Calculated properties

According to r²SCAN, orthorhombic Ba3Au3Zn8 (space group Immm) has a barium 5p occupation number per atom of 6.0, an occupied Ba 5p band centre relative to E_F of -14.18 eV, a gold 5d occupation number per atom of 9.8, an occupied Au 5d band centre relative to E_F of -4.84 eV, a zinc 3d occupation number per atom of 10 and an occupied Zn 3d band centre relative to E_F of -7.48 eV.

According to r²SCAN with spin–orbit coupling, tetragonal Na10O3Br4 (space group I4/mmm) has a hole-band spin splitting of 0.00 meV, a coefficient α of the SOC-induced valence-band spin splitting of 0.00 eV Å, a conduction-electron spin splitting of 0.00 meV and a conduction-band spin-splitting coefficient α of 0.00 eV Å.

At the r²SCAN+rVV10 level, tetragonal CaLa2MgO (space group P4/mmm) shows an orbital-resolved DOS at E_F for Ca 3d (eV⁻¹ per Ca atom) of 0.48, an orbital-resolved DOS at E_F for La 5d (eV⁻¹ per La atom) of 1.31, an orbital-resolved DOS at E_F for La 4f (eV⁻¹ per La atom) of 0.090 and an orbital-resolved DOS at E_F for O 2p (eV⁻¹ per O atom) of 0.028.

At the r²SCAN level, HfRh2 (space group Cmmm) shows a formation enthalpy of -0.88 eV atom⁻¹.

According to r²SCAN, orthorhombic NaAuGe (space group Imm2) has a formation enthalpy of -0.33 eV atom⁻¹.

According to r²SCAN+rVV10, C18H30O24Zn3 (space group C2) has a volume of 8.8 A^3/atom.

At the r²SCAN level, orthorhombic La2RhPt (space group Amm2) shows a C11 of 109 GPa, a C12 of 79.6 GPa, a C13 of 83.6 GPa, a C22 of 122 GPa, a C23 of 58.9 GPa and a C33 of 106 GPa.

According to r²SCAN+rVV10, rhombohedral La8Ge3Te4S (space group R-3m) has a formation enthalpy of -1.68 eV atom⁻¹.

At the r²SCAN+rVV10 level, monoclinic Rb2CeAg2Se4 (space group C2/m) shows a C46 of 2.0 GPa.

According to r²SCAN, triclinic Ti5Nb2Mo4 (space group P-1) has an unscreened free-carrier plasma energy ħω_p of 3.91 eV, an unscreened plasma energy (minimum over polarisation directions) of 3.64 eV, a lowest plasmon excitation energy of 10.10 eV, a quasi-static Q_LSPR (−ε_1/ε_2) at 633 nm of 0.18, a solar absorptance of an opaque sample of 34 % and a T_vis of a 10 nm film of 19 %.

According to HSE06, monoclinic InTi2I6 (space group C2) has a computed direct gap E_g^dir of 1.02 eV and a computed band-gap energy (incl. SOC) of 0.90 eV.

According to r²SCAN, Ta2MnCoIr2Zn2 (space group P-4m2) has an ε_2 at 0.5 eV excluding the intraband (Drude) term of 32, an ε_2 at 0.75 eV excluding the intraband (Drude) term of 37, an ε_2 at 1 eV excluding the intraband (Drude) term of 28, an ε_2 at 1.25 eV excluding the intraband (Drude) term of 18, an ε_2 at 1.5 eV excluding the intraband (Drude) term of 20 and an ε_2 at 2 eV excluding the intraband (Drude) term of 18.

According to r²SCAN+U, orthorhombic CrF3 (space group Pnma) has a volume of 11.9 A^3/atom.

According to r²SCAN with spin–orbit coupling, tetragonal CsSrH2F (space group P4/mmm) has a SOC-corrected r2SCAN band gap of 3.18 eV.

According to r²SCAN, orthorhombic LaPd4Ge (space group Cmmm) has a perceptual lightness L* of 79, a CIELAB a* (+ red, − green) of 2, a CIELAB b* of 7 and a C*_ab of 7.

According to HSE06, monoclinic RbCrP2Se2S5 (space group C2) has a computed direct gap E_g^dir of 2.81 eV.